First-principles data

Task: estimate the r2SCAN meta-GGA result for Sn4Pd4Y3 [Immm].
Answer: nearest-neighbour Pd–Sn distance 2.63 Å and nearest-neighbour Y–Pd distance 3.14 Å

Q: What does r2SCAN meta-GGA give for CrW4V3 [P4/mmm]?
A: The nearest-neighbour W–Cr distance is 2.62 Å and the nearest-neighbour V–W distance is 2.64 Å.